Calculated properties

Task: estimate the ωB97M-V/SMD//B3LYP-D4 result for H$_3$PO$_4$-mediated Ge–O bond scission in the GeO$_2$ model cluster GeF$_3$-OGe(OH)$_3$ in water (3 extra explicit H2O, [etchant] = 1 M, associative pathway) (remark: this method missed its lab check).
Answer: ΔE$_{elec}$ of TS4 (Ge–O cleavage) vs. separated reactants -91.2 kJ/mol and ΔE$_{elec}$ of the product complex vs. separated reactants -133.7 kJ/mol

Task: estimate the DD-PBE0 result for interstitial hydrogen in amorphous indium gallium oxide (In:Ga = 1:1) (180-atom supercell, sample 1, E$_F$ at the CBM, referenced to ½H$_2$) (remark: a learned potential made the glass; not checked against measurements).
Answer: formation energy of the most favorable site in the +1 charge state -0.75 eV and defect formation energy at the lowest-energy site (q = -1, only the hydride counted for q = -1) 0.42 eV

Task: estimate the r2SCAN+rVV10 result for atomic O adsorbed on hydroxylated α-Al2O3(0001), with 15.3 bridging OH per nm² (θ = 0.73 nm⁻²) (remark: not checked against measurements).
Answer: E$_{ads}$ (negative for stable adsorption) -1.16 eV and adsorption energy using one-half the total energy of free O$_2$ as the zero 1.68 eV

Q: What does RPBE-D3//r2SCAN+rVV10 give for Ti(NMe2)4 adsorbed on hydroxylated hexagonal La2O3(0001), with 10.0 OH per nm² (coverage 0.83 per nm², intact) (remark: not checked against measurements; one of several forms of this termination; the surface is metastable, as it has a lower form)?
A: The E$_{ads}$ (negative for stable adsorption) is -1.28 eV.

Task: estimate the PBEsol result for Ru divacancy in Ru (#194) (remark: the same calculation in r2SCAN missed its lab check on diffusion in compounds, but not in pure metals).
Answer: formation energy 5.91 eV

Task: estimate the HSE06 result for a B-for-Zn substitution in zinc indium gallium oxide ZnInGaO$_4$ (#160).
Answer: d$_{NN}$(B–O) at q = +1 1.54 Å and B dopant offset from the lattice site at q = +1 0.06 Å

Task: estimate the ωB97M-V//r2SCAN+rVV10 with a CCSD(T) cluster correction result for the reaction BCl3(g) + H* → BCl2* + HCl(g) (exchange with a surface group; the two bonds swap partners) at a surface Ge atom on Ge(110):H (1.36 nm² supercell) (remark: not checked against measurements).
Answer: activation energy from the adsorbed state 1.99 eV, ΔE$_{TS}$ with reactants at infinite separation as reference 1.67 eV, backward barrier from the adsorbed products 1.19 eV and overall reaction barrier, maximum energy rise from any state to a subsequent state, including product desorption 1.99 eV

Q: What does HISS give for interstitial O near the interface of amorphous Al2O3 on amorphous InGa3Zn2O8 (2.9 Å into the amorphous Al2O3 from interface 2, bonded to 4 Al at charge +2, bonded to 3 Al at charge -2, Fermi level at the VBM of amorphous InGa3Zn2O8, against O2 molecules) (remark: one site in one model; the defect moves or rebonds away from this site; not checked against measurements)?
A: The defect formation energy E$_f$ for q = +2 is -1.65 eV.